alpha-quartz SiO₂ [No. 154], carbon-sulfur pair (C(Si)–S(O)), charge -1, spin 1/2, about C1 symmetry, nucleus: S with 1 Si at 1.97 Å, part of the defect, 3.05 Å from the atom with the most spin
functional: HSE06 hybrid DFT
remark: a lower, rearranged state exists; the isotropic part lacks core polarization
A_iso(³³S): 7.46 MHz
anisotropic ³³S hyperfine parameter b (A∥ = a + 2b): 0.53 MHz

AlN, germanium-sulfur pair (Ge(Al)–S(N)), charge -1, spin 1/2, about Cs symmetry, nucleus: S with 3 Al at 2.18 to 2.20 Å and 1 Ge at 2.52 Å, part of the defect, 2.52 Å from the atom with the most spin
functional: DD-PBE0 on HSE06 geometries
remark: the isotropic part lacks core polarization
A_iso(³³S): 88.3 MHz
anisotropic ³³S hyperfine parameter b (A∥ = a + 2b): 5.77 MHz

Si, platinum-sulfur pair (Pt(Si)–S(Si)), charge +1, spin 1/2, about C1 symmetry, nucleus: S with 3 Si at 2.33 Å and 1 Pt at 2.45 Å, part of the defect, 2.45 Å from the atom with the most spin
functional: HSE06 hybrid DFT
remark: rough, as it's sensitive to the k-mesh; the isotropic part lacks core polarization
A_iso(³³S): -4.68 MHz
anisotropic ³³S hyperfine parameter b (A∥ = a + 2b): -0.73 MHz

GaAs, sulfur-vacancy pair (S(As)–V(Ga)), charge 0, spin 1, about Cs symmetry, nucleus: S with 3 Ga at 2.37 Å, part of the defect, 4.01 Å from the atom with the most spin
functional: DD-PBE0 on HSE06 geometries
remark: the ground state is unsure; the isotropic part lacks core polarization
A_iso(³³S): -0.32 MHz
anisotropic ³³S hyperfine parameter b (A∥ = a + 2b): -0.27 MHz